formula  system  functional  remark  vertical ionization energy [eV]  adiabatic ionization energy (the cation is rearranged) [eV]  vertical electron affinity [eV]  adiabatic electron affinity [eV]  anion vertical detachment energy [eV]
gaseous Sn(OMe)2  name: dimethoxotin  ωB97M-V//ωB97X-D3(BJ)  not checked against measurements  9.41  8.35  0.35  0.68  1.04